Simulation summary

compound & space group & system & method & remark & effective mass of electrons [m_e] \\
\hline
stillwellite-type lead borophosphate & - & - & mBEEF & - & 0.87 \\
Sr2AuAsO6 & C2/m & - & SCAN & doubtful & 3.13 \\
ordered Mg$_{0.25}$Cd$_{0.25}$Hg$_{0.5}$S & Pmm2 & - & GGA-PBEsol & - & 0.09 \\
Br$_{3}$F & Cmc2$_{1}$ & - & r2SCAN+D3(BJ) & - & 0.65 \\
Pb3CdTe4 & P-43m & - & r2SCAN meta-GGA & - & 0.24 \\
YTaN2O & P4mm & at 5 GPa & HSE06 hybrid DFT & - & 0.24 \\
CsBe4As3 & P4/mmm & +3% uniaxial strain along [001] & mBEEF & - & 0.40 \\
carbon dioxide-I & - & at 4 GPa & r2SCAN+D4 & - & 0.80 \\
C$_{28}$H$_{30}$O$_{2}$S$_{2}$ & P$\bar{1}$ & at 2 GPa & r2SCAN+D3(BJ) & doubtful: the cell isn't fully relaxed & 1.26 \\
LaCN$_{2}$Cl & P2$_{1}$/m & -1.2% biaxial strain in the (001) plane & revTPSS & - & 1.97 \\
carbon ditelluride & P4$_{2}$/mnm & - & TASK & doubtful & 1.06 \\
CuPS$_{3}$ & P4$_{2}$/mnm & at 3 GPa & GAM & doubtful: the result may have an error that comes from the set-up or the analysis & 6.06 \\